trigonal WTiS3Te (#156) | PBE+D3(BJ) | density of states within about 0.2 eV of the Fermi energy 0.595 states/eV per atom | maximum site-projected spin moment 0.213 Bohr magnetons